Calculated properties

## tetragonal WTiNa2N4 (No. 82)
MS-PBEl results
cell volume per atom: 15.1 Å³ per atom

## BaO (Pm-3m), on the lattice of SrO
DFT-LDA results
theoretical lowest direct band-gap energy E_dir: 1.323 eV
measured: unstrained BaO (NaCl type, Fm-3m): smallest direct gap = 3.98 eV (single crystal, 2 K, direct gap at X point)

## Hf2MoMn3 (R-3m)
DFT (PBEsol) results
elastic stiffness coefficient c13: 155.1 GPa
elastic stiffness coefficient c33: 325.7 GPa
elastic stiffness coefficient c44: 59.68 GPa
max. atomic spin moment ms: 1.075 μB
Poisson's ratio from the Hill-averaged bulk and shear moduli: 0.344
polycrystalline longitudinal elastic wave velocity vl: 4.992 km s⁻¹

## RuPdNi2B2 (Fmm2), -1.6% biaxial strain in the (010) plane
r2SCAN meta-GGA results
longest Pd–X distance (X = first-shell neighbor): 2.811 Å
relative change in the (010) interplanar spacing: 1.438 %

## tetragonal Zn4YBa3 (No. 123)
mBEEF results
average DOS within approximately ±0.2 eV of the Fermi level: 0.735 states/eV per atom

## trigonal CrLiRb2I6 (No. 164)
WC results
theoretical energy band gap: 1.07 eV

## tetragonal In5CoY (No. 123), +0.8% uniaxial strain along [001]
PET-OMat-S (machine-learned potential) results
elastic strain energy: 0.369 meV per atom
uniaxial stress σ (positive in tension): 0.658 GPa

## rhombohedral PtHf2S6 (No. 148)
DFT-LDA results
remark: doubtful
effective mass of electrons: 1.15 m₀